Formula  Space group  System  Functional  Remark  Result
TiW7  Im-3m  -  LAK  -  electronic density of states near the Fermi level (within about 0.4 eV) 0.435 states/eV per atom
MnP-type palladium monosilicide  -  point defect In_{Si}, 1/16 substitution  DFT-PBEsol  -  electronic density of states near the Fermi level (within about 0.4 eV) 0.262 states/eV per atom
MgRh2Ni  I-4m2  point defect Mg_{Rh}^{×} (site 1 of 2), 32-atom host supercell  DFT-PBEsol  -  electronic density of states near the Fermi level (within about 0.4 eV) 0.988 states/eV per atom
delta-Pd2Al3  P-3m1  Tl substituting for Al (11-fold site), 1 in 27  DFT-PBEsol  -  electronic density of states near the Fermi level (within about 0.4 eV) 0.243 states/eV per atom
Sm2CrMoO8  I-4m2  -  DFT-HSE06  -  electronic density of states near the Fermi level (within about 0.4 eV) 0.321 states/eV per atom; spin polarization near E_F 99.65 %; maximum site-projected spin moment 5.410 μB
ordered W0.8Mo0.2C  P-6m2  -  BEEF-vdW  -  electronic density of states near the Fermi level (within about 0.4 eV) 0.175 states/eV per atom
V3W5  Im-3m  -  AM05  -  electronic density of states near the Fermi level (within about 0.4 eV) 0.657 states/eV per atom
VNi2Si3  P-4m2  point defect Ti_{V}, 1/4 substitution  DFT-PBEsol  -  electronic density of states near the Fermi level (within about 0.4 eV) 0.568 states/eV per atom
Sr4Ni2AgAuAl8  Cm  -  DFT-HSE06  -  electronic density of states near the Fermi level (within about 0.4 eV) 0.362 states/eV per atom
CaAg4Al6  P-6m2  point defect Cu_{Ag} (9-fold site), 1/12 substitution  DFT-HSE06  -  electronic density of states near the Fermi level (within about 0.4 eV) 0.247 states/eV per atom
YbCoIn5  P4/mmm  point defect Pb_{In} (12-fold site), 1/20 substitution  DFT-PBEsol  doubtful: the average over energy may be far from the value at the Fermi level itself, and can even change the other way  electronic density of states near the Fermi level (within about 0.4 eV) 1.303 states/eV per atom
LaAuSi  P63/mmc  -  DFT-r2SCAN  -  electronic density of states near the Fermi level (within about 0.4 eV) 0.485 states/eV per atom
ZrTi4NbN6  P2/m  point defect Vac_{Ti}^{×} (site 2 of 2), 24-atom host supercell  MS1  -  electronic density of states near the Fermi level (within about 0.4 eV) 0.340 states/eV per atom
AgCu2I2Br2  Cmm2  -  BLYP  -  electronic density of states near the Fermi level (within about 0.4 eV) 0.794 states/eV per atom
CaMn6As4  P-6m2  point defect Vac_{Mn}^{×} (11-fold site), 33-atom host supercell  DFT (LDA)  not the ground state  electronic density of states near the Fermi level (within about 0.4 eV) 0.775 states/eV per atom; spin polarization near E_F -11.76 %
UOs2Si2  Fmmm  As substituting for Si, 1 in 16  DFT-PBEsol  -  electronic density of states near the Fermi level (within about 0.4 eV) 1.233 states/eV per atom; total spin magnetic moment of the cell 0.007 μB; maximum site-projected spin moment 1.451 μB